Computed values

Crystal; Symmetry; Functional; Mean separation ⟨d⟩ between carbon and its 2 closest neighbors [Å]; Mean separation ⟨d⟩ between boron and its 2 closest neighbors [Å]
Y2Ru4BCP2; C2/m; r2SCAN; 1.853; 1.916